Computed values

r²SCAN predicts that ZrO₂ (#87) has a total magnetic moment per atom of 0.00 μB/atom.

r²SCAN+U gives MoBO₃ (#167) a total magnetic moment per atom of 0.00 μB/atom.

r²SCAN+rVV10 predicts that GeTeS (#81) has a total magnetic moment per atom of 0.00 μB/atom.

r²SCAN+U predicts that Ca2NiMoO6 (R3) has a total magnetic moment per atom of 0.00 μB/atom.

r²SCAN gives CaScCF (#160) a total magnetic moment per atom of 0.00 μB/atom.

r²SCAN predicts that V₃WFe₈Ga₄ (#221) has a total magnetic moment per atom of 0.00 μB/atom.

r²SCAN+rVV10 predicts that Sc₂TaS₅ (#13) has a total magnetic moment per atom of 0.00 μB/atom.

r²SCAN gives TiPtCu2 (Pm) a total magnetic moment per atom of 0.00 μB/atom.

r²SCAN predicts that CdBeO₂ (#61) has a total magnetic moment per atom of 0.00 μB/atom.

r²SCAN predicts that Cu₆GeWS₈ (#216) has a total magnetic moment per atom of 0.00 μB/atom.

r²SCAN gives MgMn₄Ge₃ (#99) a total magnetic moment per atom of 0.00 μB/atom.

r²SCAN predicts that Ba2NdTi3H3O6 (P63/mmc) (remark: 4f moments left out) has a total magnetic moment per atom of 0.00 μB/atom.

r²SCAN gives In₅Ge₃ (#164) a total magnetic moment per atom of 0.00 μB/atom.

HSE predicts that rock-salt MnO has a total magnetic moment per atom of 0.00 μB/atom.

r²SCAN+rVV10 predicts that ZnAl₂GeSe₆ (#9) has a total magnetic moment per atom of 0.00 μB/atom.

r²SCAN predicts that TcMn₂C (#63) has a total magnetic moment per atom of 0.00 μB/atom.